r2SCAN+rVV10 gives a free-standing (101) film of 8 cation layers cut from polar orthorhombic (Pca21) Hf0.5Zr0.5O2 (polar axis c, Hf and Zr in alternate planes, 1×2 cell, with 1 × (OH⁻ added on the positive face and H⁺ added on the negative face) per 74 Å² cell) (remark: not checked against measurements; the bare film is only metastable; sensitive to the arrangement of H) an ionization energy shift with respect to the bare film (referenced to the bulk band edge, average of both faces) of -0.13 eV.
B3LYP-D4/C-PCM predicts that the first transition state in the aqueous oxidation of the Si-H bond of Si(SiH3)3-H (a cluster model of silicon) by HO2⁻ (4 further explicit waters, etchant at 1 mol/L, multistep oxidation; at this point: Si-O forms) has a Si–H_LG distance (LG: leaving group) of 1.540 Å, a modulus of the imaginary frequency ωi of 80 cm^-1, an internuclear distance of the nascent Si–O bond of 2.281 Å and an attack angle relative to the bond to the leaving group of 178 °.
r2SCAN meta-GGA predicts that a Ga atom (bonded to 4 O; 3.92 Å from the defect) at an O vacancy (charge 0; the missing O was bonded to 4 Zn; nearest metals Zn at 1.6 Å, Zn at 1.6 Å, Zn at 1.7 Å, Zn at 2.1 Å and Ga at 3.5 Å) in amorphous In-Ga-Zn oxide (In:Ga:Zn = 5:1:6) (remark: not checked against measurements; a learned potential made the glass; with the core hole its sign may differ) has a Ga 1s BE shift (initial state only) vs. mean Ga BE of the defect-free film of 0.36 eV and a Ga 1s BE shift (initial state only, same atom, defective minus pristine) of -0.04 eV.
TASK gives an O vacancy near the interface of Al2O3 on Al0.25Ga0.75N(0001) (0.8 Å into the amorphous Al2O3 from interface 1, the Ga face, (0001), of Al0.25Ga0.75N against Al2O3, at a site bonded to 2 Al + 1 Ga) (remark: one site in one model; a metastable level in HSE06; the same calculation in HSE06 missed its lab check) a thermodynamic charge-state transition energy (+1/0) from the valence band top of Al0.25Ga0.75N of 1.66 eV.
HSE06 hybrid DFT gives an O atom (bonded to 1 Al at 1.77 Å, 1 Ga at 1.88 Å and 1 Zn at 1.99 Å; bonded to the added Al; 1.5 Å into the amorphous InGa3Zn2O8 from the interface) at Al on Ga's site (charge 0; 2.1 Å into the amorphous InGa3Zn2O8 from the interface) in a stack of a-Al2O3 on a-InGa3Zn2O8 (remark: one small model of the interface) a ground-state intrinsic atomic orbital charge q_IAO of O of -0.97 e.
PBEsol ΔSCF on HSE06+D3(BJ) geometries gives an O atom (bonded to 3 Hf at 2.02 to 2.13 Å; 1.8 Å from the defect's centre; 3.3 Å into the amorphous HfO2 from the interface) at an O vacancy (charge +2; 4.2 Å into the amorphous HfO2 from the interface) in a stack of a-HfO2/1L-MoS2 heterostructure (remark: atoms' shifts narrowly missed their lab check; one small model of the interface) a ΔEB(O 1s) relative to the same atom in the defect-free system of 1.02 eV, an initial-state O 1s binding energy shift relative to the same atom in the defect-free structure of 1.02 eV and a ΔEB^final(O 1s), screening term only, vs. the same atom without the defect of 0.00 eV.
r2SCAN ΔSCF on r2SCAN+rVV10 geometries predicts that a C atom (in C2CoNO3; bonded to O and Co) of reacted Co(CO)3(NO) (split into C2CoNO3 (on Ir) and CO (on Ir)) on clean Ir(111) surface (adsorption density 0.98 nm⁻²) (remark: not checked against measurements; other products may be lower) has a C 1s BE shift (adsorbate-free surface WF added, ref. C bound to O and Co in Co(CO)3(NO) gas) of -2.72 eV, an initial-state part of the C 1s shift (relative to C bonded to O and Co in gaseous Co(CO)3(NO), after adding the adsorbate-free surface's work function) of 0.05 eV and a final-state (screening) part of the C 1s shift (relative to C bonded to O and Co in gaseous Co(CO)3(NO), after adding the adsorbate-free surface's work function) of -2.77 eV.
r2SCAN+rVV10 predicts that Pd_i in cubic CdTe has a nearest-neighbour distance dNN of Pd (neighbour: Te), charge 0 of 2.75 Å.
HSE06 on r2SCAN geometries predicts that a recoiling N atom in BN (space group F-43m) (bonded to 4 B, 184-atom cell at 0 K, kicked about 3° off [111], 68° from pointing at a bonded neighbour, on a line that passes 0.2 Å from the B atom 4.7 Å ahead, one trajectory after a recoil of 32.6 eV) (remark: not checked against measurements) has an E_stored (relaxed defect configuration) of 14.46 eV.
r2SCAN+rVV10 gives the reaction N (adatom) + As (top layer) → N (top layer) + As (adatom) (incorporation of an adatom) on clean GaAs(110) surface (surface supercell of 1.35 nm²) (remark: not checked against measurements; includes a rearrangement of the surface) a ΔE of incorporation (negative = energetically favorable) of -0.77 eV.
r2SCAN on HSE06 geometries gives the F_O-H_i associate in θ-Al2O3 (charge -1, spin 1/2, on the O site with 3 Al at a mean 1.83 Å, about C1 symmetry, nucleus: Al with 4 O at 1.78 to 1.83 Å, 2.61 Å from the atom with the most spin) (remark: this charge is never the stable one; the isotropic part lacks core polarization) an isotropic hyperfine parameter a for ²⁷Al of 185 MHz and a b(²⁷Al) = (A∥ − A_iso)/2 of 14.8 MHz.
r2SCAN meta-GGA gives the Sn_Hf-H_i associate in m-HfO2 (total spin moment of 1 μB in the -2 charge state and 0 μB in the -3 charge state) (remark: one charge is never the lowest (negative U); the pair isn't bound at some charges; such barriers missed their lab check, and real ones can be far lower) an electron capture barrier Eb (classical, CCD, initial charge state q = -2) of 0.01 eV and an Eb (Marcus), electron capture, q = -2 of 0.01 eV.